First-principles data

formula & symmetry & case & method & remark & result \\
\hline
amorphous InGaZnO4 & - & O atom (bonded to 4 In; 3.50 Å from the defect) at an O vacancy (charge +2; the missing O was bonded to 1 In and 2 Zn; nearest metals In at 2.2 Å, Zn at 2.4 Å, Zn at 2.5 Å, Ga at 2.7 Å and Ga at 2.8 Å) & r2SCAN & not checked against measurements; a learned potential made the glass; without the cell's charged background, about 0.2 eV higher per unit of positive charge; with the core hole its sign may differ & O 1s BE shift (initial state only) vs. mean O BE of the defect-free film 0.03 eV; initial-state oxygen 1s core-electron binding energy minus that of the same atom without the defect 0.04 eV \\
reaction Ru(acac)* → Ru* + acac* on Ru(0001) & - & acac: acetylacetonate & harmonic transition-state theory on r2SCAN+rVV10//rev-vdW-DF2 & the same calculation in rev-vdW-DF2 missed its lab check on barriers & log10 of the forward rate constant in s⁻¹ at 200 °C 7.4; log10 of the forward rate constant in s⁻¹ at 300 °C 8.2; log10 of the forward rate constant in s⁻¹ at 400 °C 8.8; log10 kb (s⁻¹ per site, unit coverages) at 300 °C 7.3 \\
aqueous conversion of [TiOCl3(H2O)2]⁻ (distorted octahedral, singlet) to [TiOCl3(H2O)]⁻ (square pyramidal, singlet) & - & stoichiometry completed with H₂O(l) & LC-ωPBE-D3(BJ)/SMD//B3LYP-D4 with no outer waters & not checked against measurements & ΔG°(25 °C) -5.7 kJ mol⁻¹ \\
β-Ga2O3 & C2/m & interstitial Ga, charge +2, spin 1/2, about Cs symmetry, nucleus: O with 4 Ga at 1.90 to 2.12 Å, 1.9 Å from the atom with the most spin, mean of 2 alike & HSE06 & this charge is never the stable one & smallest-magnitude principal value of the ¹⁷O hyperfine tensor -66.1 MHz; intermediate-magnitude principal value of the ¹⁷O hyperfine tensor -66.3 MHz; ¹⁷O A-tensor eigenvalue of largest magnitude -96.0 MHz; core-polarisation term of the isotropic ¹⁷O HFCC 7.03 MHz \\
α-cristobalite SiO2(101) with 4.9 single silanols per nm² & - & etch step (*O)3Sn(OH) + HF(g) → (*O)3SnF + H2O(g) (HF replacing OH; Sn in place of the reacting Si atom), 1.63 nm² cell & HSE06-D3(BJ)//r2SCAN+rVV10 & - & theoretical HOMO–LUMO gap of the thin slab before the step, including surface states 6.24 eV; energy of the highest occupied state of the initial slab, referenced to vacuum -9.16 eV; position of the slab's lowest empty level prior to reaction, with the vacuum level set to zero -2.92 eV; theoretical HOMO–LUMO gap of the thin slab after the step (including surface states, any gaseous product removed) 6.22 eV; highest occupied eigenvalue of the reacted slab, referenced to the vacuum level, with no gas-phase products present -9.18 eV; lowest unoccupied orbital energy ε_LUMO of the slab relative to E_vac (post-step, any volatile product removed) -2.96 eV \\
m-ZrO2 (-101) slab in vacuum (P21/c, 8 cation layers) & - & H2O adsorbed on both faces, 2 per 35 Å² on each & r2SCAN+rVV10 & not checked against measurements & relative change in interlayer spacing from the bulk value for cation layers 1 and 2 (layer 1 at the surface, mean of the two faces) -4.1 %; relative change in interlayer spacing from the bulk value for cation layers 2 and 3 (layer 1 at the surface, mean of the two faces) 1.9 %; relative change in interlayer spacing from the bulk value for cation layers 3 and 4 (layer 1 at the surface, mean of the two faces) 0.2 %; relative change in interlayer spacing from the bulk value for cation layers 4 and 5 (layer 1 at the surface, mean of the two faces) 0.0 % \\
wurtzite AlN with Mg on 8.33% of the cation sites and V on 4.17% of the cation sites & - & stress-free, one quasi-random Al42Mg4V2N48 cell & r2SCAN+rVV10 & - & mass per unit volume 3.279 g/cm3; effective polar phonon frequency perpendicular to the c axis 649 1/cm; effective polar phonon frequency (∥ c) 590 1/cm \\
Sc in place of one Si atom 4.4 Å below the Si-terminated C54-TiSi2(111) surface & - & axes a < b < c & BEEF-vdW on rescaled rev-vdW-DF2 geometries & the same calculation in rev-vdW-DF2 missed its lab check on pure metals; the clean surface is partly reconstructed & substitutional formation energy E_form (Sc supplied by solid scandium, Si removed to solid silicon) 1.00 eV \\
the gas-phase dissociative electron attachment e⁻ + AlH2(NMe2) → AlH(NMe2)⁻ + H & - & - & CCSD(T)//ωB97X-D3(BJ) & not checked against measurements & thermodynamic threshold energy at 0 K 2.55 eV \\
migration of the H atom deeper into Mo at its (110) surface & - & 14.3 H/nm² (8/cell), weakest-bound adatom, surface → subsurface (≤ 2.15 Å deep), most stable site of each, rest on the surface & RPBE on rescaled rev-vdW-DF2 geometries & not checked against measurements; the saddle leads to a state with another adatom moved & overall activation energy (no ZPE) 1.14 eV \\
gas-phase reaction HfCp(NMe2)3 + H2O → Hf(NMe2)3(OH) + CpH & - & - & transition-state theory on r2SCAN-D4//PBE0-D3(BJ) & not checked against measurements; the barrier from the reactants' complex may be much higher & log10 k_eff (s⁻¹) per molecule at 100 Pa co-reactant pressure and 200 °C -3.2; log10 k_eff (s⁻¹) per molecule at 100 Pa co-reactant pressure and 300 °C -2.3; log10 k_eff (s⁻¹) per molecule at 100 Pa co-reactant pressure and 400 °C -1.6 \\
vacuum-separated Hf0.5Zr0.5O2 (010) slab containing 2 cation planes and constructed from the antipolar orthorhombic structure (space group Pbca) & - & indices in the a, b, c = 10.0, 5.2, 5.1 Å setting, Hf/Zr alternating plane by plane, adsorbate-free & r2SCAN+rVV10 & not checked against measurements; the film left that phase as it relaxed, and what it became depends on the search & average net cation charge from Bader analysis in cation layer 1, counted from the termination with the higher vacuum level 2.57 e; average net cation charge from Bader analysis in cation layer 2, counted from the termination with the higher vacuum level 2.57 e \\
a-HfO2 & - & reaction Hf-O + CH3OH → Hf-OCH3 + H-O of one molecule with one Hf-O bond, at one 2.25 Å bond selected for low product energy, attacked Hf coordinated by 6 O, leaving O by 3 Hf, Hf–O–Hf angles of 106° and 140° to the breaking bond & PBE0-D3(BJ) on r2SCAN+rVV10 geometries & a learned potential made the glass & theoretical supercell bandgap at the Γ point prior to insertion of the molecule 6.44 eV \\
Al/Ni-terminated NiAl(110) with one Al atom 4.2 Å below the surface replaced by Br & - & - & rev-vdW-DF2 & - & height of the bromine atom over the uppermost atoms of the pristine surface -4.06 Å; off-centre displacement of the bromine atom 0.11 Å; d_min(Br–Ni) 2.57 Å; d_min(Br–Al) 2.91 Å; Br Bader charge -0.47 e; largest atomic displacement in the host lattice 0.18 Å \\
gaseous SiO2 & - & name: silicon dioxide & ωB97X-D3(BJ) & - & r(Si-O) (center to ligand) 1.505 Å; angle subtended at Si by two O atoms 180 deg \\
Si-N cleavage reaction in the SiN_x wet etch by aqueous NH3 (model cluster SiF3-NHSiH3) & - & associative pathway, 3 additional explicit waters, etchant concentration 1 mol/L & ωB97M-V/SMD//B3LYP-D4 & this method missed its lab check & G_rel of the 4th TS (Si–N bond-breaking step, 25 °C, separated reactants as reference) -7.6 kJ mol⁻¹; G_rel of the product complex (25 °C, reference: infinitely separated reactants) -31.7 kJ mol⁻¹ \\